Compound  Functional  Remark  Result
Σ7 (111) twist grain boundary in diamond-cubic C  r2SCAN  not checked against measurements  GBE (grain boundary energy) 3.320 J/m^2; excess volume normalized by grain boundary area 0.14 angstrom
symmetric tilt boundary on the (20-25) plane of hcp ruthenium, rotation axis [1-210]  r2SCAN  this method missed its lab check  grain boundary energy (γgb) 1.592 J/m^2; area-normalised excess volume 0.17 angstrom